{"compound": "amorphous SiO2 with 4.1 OH per nm²", "system": "I atom (in a molecule with no bond to the surface; bonded to C; accepting 2 H bonds from O) of intact adsorbed EtI, coverage 0.69 per nm²", "method": "HSE06 ΔSCF on r2SCAN+rVV10 geometries", "remark": "not checked against measurements; one small patch, and a learned potential made the glass; the surface is metastable, as it has a lower form", "core-level I 3d5/2 binding-energy shift (relative to I bonded to C in gaseous EtI) [eV]": -0.22}
{"compound": "amorphous MoO3 with 4.1 × 10¹⁴ OH/cm² (model of Mo native oxide)", "system": "reaction Ru(acac)2(CO)2 → Ru(acac)2(CO)* + CO (Ru(acac)2(CO)2 = bis(acetylacetonato)dicarbonylruthenium), supercell area 1.46 nm², p_gas = 10 Pa", "method": "transition-state theory on rev-vdW-DF2//r2SCAN+rVV10", "remark": "this method missed its lab check on sticking probabilities; an upper limit; from a constrained structure, not a true saddle; its electronic state is in doubt; one patch of a glass that a learned potential made; with estimated vibrations", "log10 of the rate constant of the reaction from the adsorbed state in s⁻¹ (250 °C)": -7.3}
{"compound": "Pt2Al3", "space_group": "P-3m1", "system": "Al on Pt's site paired with one Pt vacancy", "method": "r²SCAN", "remark": "this method missed its lab check on diffusion in compounds", "effective formation energy (stoichiometric crystal at 300 °C) [eV]": 3.31}
{"compound": "CoSi", "space_group": "P213", "system": "free-standing 0.51 nm thick (111) film, 8 atomic layers, unlike faces with the top one Co-terminated and cut 0.71 Å above the next Si layer, 300 K, current along [10-1]", "method": "PBEsol on rescaled r2SCAN geometries", "remark": "not checked against measurements; a lower magnetic state may have been missed; functionals differ widely on its moments", "ballistic conductance per width [G₀/nm]": 2.71, "ballistic conductance per cross-sectional area [×10¹⁵ S/m²]": 0.414, "ratio to the bulk's ballistic conductance per area": 5.45, "ratio to the bulk's conductivity (at the same constant relaxation time)": 3.87, "share of the ballistic conductance in the majority spin channel [%]": 44}
{"compound": "amorphous In-Ga-Zn oxide (In:Ga:Zn = 1:1:2)", "system": "O atom (bonded to 2 In and 2 Zn; 2.80 Å from the defect) at an O vacancy holding one H (charge +1; as H on metal; the missing O was bonded to 1 In and 3 Zn; nearest metals Zn at 1.8 Å, In at 2.1 Å, Zn at 2.3 Å, Zn at 2.5 Å and Zn at 3.6 Å)", "method": "r²SCAN", "remark": "such values missed their lab check; a learned potential made the glass", "quadrupole coupling C_Q of ¹⁷O [MHz]": -3.53, "field-gradient asymmetry η": 0.76}
{"compound": "CHCCCHCHC* → CCHCHC* + CHC* on Ir(211)", "method": "rev-vdW-DF2", "remark": "this method missed its lab check", "activation barrier from the adsorbed reactant [eV]": 1.07}
{"compound": "Br/Si(100), coverage 6.8 Br nm⁻², adsorbed on the clean p(2×2) buckled-dimer reconstruction", "system": "reaction 1/2 Br2(g) → Br(surface), surface unit cell of 1.18 nm²", "method": "rev-vdW-DF2//r2SCAN+rVV10", "remark": "r2SCAN+rVV10 missed its lab check on metals", "mean reaction energy (from zero up to this coverage) [eV]": -2.24, "mean reaction energy (from 5.1 per nm² up to this coverage) [eV]": -2.21}
{"compound": "ZrO2:Ti (12.5 cat%) in the monoclinic P21/c phase", "system": "lattice-matched to the polar phase's (111) plane under -2% biaxial strain, own minimum-energy orientation, cation disorder from a single Zr28Ti4O64 SQS", "method": "r2SCAN+rVV10", "remark": "not checked against measurements; the monoclinic phase is strongly distorted", "calculated band gap (counting any defect levels) [eV]": 3.62}
{"compound": "oxygen vacancy in Ru(0001)/a-Al2O3/Ru(0001) stack", "system": "in amorphous Al2O3, 7.1 Å from the outermost electrode layer at interface 1, site with 3 Al nearest neighbours, areal density 10.5×10¹³ cm⁻²", "method": "HSE", "remark": "one site in one model; includes a wider rearrangement of the stack; run without spin; not checked against measurements", "formation energy at the electrode's Fermi level (against O2 molecules) [eV]": 3.41, "scavenging energy to move this site's O into the electrode (negative if favourable) (between the electrode's inner atoms) [eV]": 4.50, "energy to move this site's O to the nearer interface (negative if favourable) [eV]": 0.38}
{"compound": "Mn at the (10-12)[1-210] symmetric tilt grain boundary in hcp Ru", "system": "substituting for Ru, 1.46 solute atoms per nm²", "method": "r²SCAN", "shortest Mn-Ru distance [Å]": 2.51, "Bader charge of the Mn solute [e]": 0.64, "expansion normal to the boundary, relative to the clean one [Å]": -0.03}
{"compound": "SiH2OH* → SiH2* + OH* on W(110)", "method": "harmonic transition-state theory on r2SCAN+rVV10//rev-vdW-DF2", "remark": "the same calculation in rev-vdW-DF2 missed its lab check on barriers", "log10 of the forward rate constant in s⁻¹ (200 °C)": 5.0, "log10 of the forward rate constant in s⁻¹ (300 °C)": 6.3, "log10 of the forward rate constant in s⁻¹ (400 °C)": 7.2, "log10 of the backward rate constant in s⁻¹ (300 °C, per site at unit coverages)": 4.1}
{"compound": "Y3Al5O12 garnet", "system": "point defect La_Al, site 16a, first coordination shell 6 × O, average site–O distance 1.92 Å", "method": "r2SCAN with HSE06 band edges + a polaron self-interaction correction", "zero phonon line (electron capture at charge +1) [eV]": 5.30, "relaxation energy (electron capture at charge +1) [eV]": 1.44, "mean phonon energy (electron capture at charge +1) [meV]": 64, "lower bound on the Huang Rhys factor (electron capture at charge +1)": 22.5, "classical barrier to nonradiative capture (electron capture at charge +1) [eV]": 2.59, "emission width at 300 K (electron capture at charge +1) [eV]": 0.78}
{"compound": "CO overlayer on Rh(211)", "system": "1.07 nm² surface supercell", "method": "rev-vdW-DF2", "mean adsorption energy per adsorbate (negative if bound) (14.1 per nm²) [eV]": -1.64, "mean adsorption energy per adsorbate (negative if bound) (15.0 per nm²) [eV]": -1.51}
{"compound": "AlH on Al/Rh-terminated RhAl(110)", "method": "r2SCAN+rVV10//rev-vdW-DF2", "remark": "the same calculation in rev-vdW-DF2 missed its lab check", "formation energy (against Al(s) and H2(g)) [eV]": -1.11}
{"compound": "single gas-phase pair of neutral Zr and Re atoms", "system": "b = 0 trajectory on the lowest electronic state found, as a function of relative translational energy", "method": "scalar-relativistic MP2", "remark": "not checked against measurements", "distance of closest approach (at 300 eV) [Å]": 0.939, "distance of closest approach (at 1000 eV) [Å]": 0.706}
{"compound": "tetragonal NbAs", "space_group": "I41md, No. 109", "system": "free-standing 1.77 nm thick (001) film, asymmetric slab of 12 atomic layers, ordered H adlayer (8.3 atoms/nm²) on the Nb-terminated top surface, 300 K, transport along the lower-conductivity in-plane <100> direction", "method": "r²SCAN", "remark": "not checked against measurements; magnetic here, unlike the bulk, perhaps spuriously; functionals differ widely on its moments", "ballistic conductance per width (Fermi level shifted by -0.2 eV) [G₀/nm]": 7.10, "ballistic conductance per width (Fermi level shifted by -0.1 eV) [G₀/nm]": 6.22, "ballistic conductance per width (Fermi level shifted by +0.1 eV) [G₀/nm]": 3.71, "ballistic conductance per width (Fermi level shifted by +0.2 eV) [G₀/nm]": 3.46}
{"compound": "gas-phase reaction Si(CH3)3(NHSi(CH3)3) + SiH(OSiH3)3 → Si(CH3)3(Si(OSiH3)3) + Si(CH3)3(NH2)", "system": "second reactant: a molecular model of a hydride; surface modeled: silica", "method": "PW6B95-D3(BJ)//ωB97X-D3(BJ)", "remark": "not checked against measurements", "activation enthalpy at 298 K (from separated reactants, singlet path) [kJ/mol]": 209.7}
{"compound": "Ge", "system": "point defect Pt_Ge, μ_tot(q = +1) = 1 μB, μ_tot(q = 0) = 0 μB", "method": "DD-r2SCAN", "remark": "the spin is unsure", "mass-weighted displacement ΔQ between the charge states (+1/0) [amu^½ Å]": 3.34, "largest displacement of an atom between the charge states (+1/0) [Å]": 0.12}
{"compound": "step in which adsorbed IrF6 and adsorbed H react to give adsorbed IrF5 and adsorbed HF on Al/Ir-terminated IrAl(110)", "method": "optB88-vdW//rev-vdW-DF2", "remark": "this method puts whole depositions too far uphill; the surface itself rearranges", "reaction energy (each species adsorbed separately) [eV]": -0.98}
{"compound": "dissociative electron ionisation of an isolated GeF4(OH2) molecule into GeF4⁺, neutral H2O and 2 outgoing electrons", "method": "r2SCAN-D4//ωB97X-D3(BJ)", "remark": "not checked against measurements", "thermochemical threshold energy at 0 K [eV]": 14.65}
{"compound": "2-atom Ru cluster on a free-standing MoS2 monolayer with 1/16 of the top-layer S atoms removed", "system": "minimum-energy piled-up or vertical arrangement", "method": "r2SCAN+rVV10", "remark": "the heaped form may be barely stable, or a saddle", "shortest Ru-Ru distance within the cluster [Å]": 2.25, "shortest distance to a surface S atom [Å]": 2.21, "net Bader charge on the cluster [e]": 0.47, "net Hirshfeld spin moment on the cluster [μB]": 3.3, "adhesion energy against the free cluster frozen in this shape (positive if bound) [eV]": 2.66}
{"compound": "GaAs", "system": "point defect Sb_Ga", "method": "HSE", "remark": "spin-orbit coupling matters here, and is left out", "transition level above valence band (+2/+1) [eV]": 0.78, "transition level below conduction band (+2/+1) [eV]": 0.58, "transition level above valence band (+1/0) [eV]": 1.12, "transition level below conduction band (+1/0) [eV]": 0.23}
{"compound": "second intermediate in the aqueous cleavage of the Al-O bond of Al(OH)2(H2O)-OSi(OH)3 (a cluster model of a silicate of Al) by two HF", "system": "3 further explicit waters, etchant at 1 mol/L, its parts already together, a path on which the metal first binds the new group; at this point: with the bond whole and a new group other than water on the metal", "method": "B3LYP-D4/C-PCM", "Al-O distance (bond to the leaving group) [Å]": 1.819}
{"compound": "gaseous SnF4(NMe3)", "system": "name: tetrafluoro(trimethylamine)tin", "method": "PBE0-D3(BJ)//ωB97X-D3(BJ)", "remark": "not checked against measurements", "vertical ionization energy [eV]": 11.18, "adiabatic ionization energy (the cation is in loosely held pieces) [eV]": 8.75, "vertical electron affinity [eV]": 0.19, "adiabatic electron affinity [eV]": 1.45, "anion vertical detachment energy [eV]": 2.89}
{"compound": "clean (100) surface of copper", "system": "etch step NF3(g) → F (on 2 Cu) + NF2 (on 3 Cu) (NF3 breaking its N-F bond), surface unit cell of 1.01 nm²", "method": "rev-vdW-DF2//r2SCAN+rVV10", "remark": "not checked against measurements", "activation barrier (from the adsorbed state) [eV]": 0.13, "transition-state energy (relative to the separated reactants) [eV]": 0.02, "reverse barrier [eV]": 2.07, "overall barrier (largest rise from any state to a later one) [eV]": 0.13}
{"compound": "gas-phase reaction Ti(OiPr)4 + H2 → TiH(OiPr)3 + iPrOH", "method": "PBE0-D3(BJ)", "remark": "not checked against measurements", "reaction enthalpy at 298 K [kJ/mol]": 138.9, "reaction entropy at 298 K and 1 bar [J/(mol K)]": 82}
{"compound": "amorphous InGaZnO4 with a surface OH density of 6.9 nm⁻²", "system": "surface Ga atom (bonded to 5 O, and to Cl of the adsorbate; 1.8 Å below the adsorbate-free surface's top heavy atom) beside intact adsorbed MoO2Cl2, coverage 0.86 × 10¹⁴ cm⁻²", "method": "r2SCAN ΔSCF on r2SCAN+rVV10 geometries", "remark": "its lab check passed, but had no case like this; one small patch, and a learned potential made the glass; the surface is metastable, as it has a lower form; partly dissociated, with a bond stretched by over 18%; at best metastable, as a reacted form is lower; a bond of the surface opens", "core-level Ga 2p3/2 binding-energy shift (relative to the substrate's own line) [eV]": 0.76, "initial-state part of the Ga 2p3/2 shift (relative to the substrate's own line) [eV]": 0.49, "final-state (screening) part of the Ga 2p3/2 shift (relative to the substrate's own line) [eV]": 0.27}
{"compound": "a-SiN:H with 20 at.% H (Si44N62H26 model)", "system": "reaction Si-H + HF → Si-F + H2 of one molecule with one Si-H bond, for a single 1.48 Å bond chosen for its low-energy transition state, bond lengths at the attacked atom Si–H 1.48 Å and Si–N 1.71, 1.76 and 1.79 Å, departing H bound to 1 Si", "method": "r2SCAN+rVV10", "remark": "the glass is a bond-switching model; the highest of 2 saddles; a higher saddle may lie on the way", "calculated gap of the cell at Γ (at the transition state) [eV]": 3.61}
{"compound": "gas-phase ion-pair formation e⁻ + Si(OH)2(OMe) → Si(OH)2⁺ + OCH3⁻ + e⁻", "method": "B2GP-PLYP-D3(BJ)//ωB97X-D3(BJ)", "remark": "not checked against measurements", "thermochemical threshold energy at 0 K [eV]": 10.38}
{"compound": "gas-phase dissociative electron attachment e⁻ + Ta(NMe2)3 → Ta(NMe2)2 + NMe2⁻", "method": "B2GP-PLYP-D3(BJ)//ωB97X-D3(BJ)", "remark": "not checked against measurements", "thermochemical threshold energy at 0 K [eV]": 3.39}
{"compound": "wurtzite GaN with Mg on 8.33% of the cation sites and Hf on 8.33% of the cation sites", "system": "(0001) film at 0% biaxial strain, one quasi-random Ga40Mg4Hf4N48 cell", "method": "GGA-PBEsol", "remark": "the same calculation in r2SCAN+rVV10 missed its lab check", "optical permittivity perpendicular to c": 5.99, "optical permittivity along c": 6.22}
{"compound": "interstitial hydrogen in amorphous indium gallium oxide (In:Ga = 3:1)", "system": "charge: -1, H–In bonds: 1.74 Å and 2.09 Å, nearest O to H: 2.40 Å", "method": "r²SCAN", "remark": "a learned potential made the glass; this method's wavenumbers just missed their lab check", "highest harmonic wavenumber of H [cm-1]": 1849, "Bader charge of H [e]": -0.42}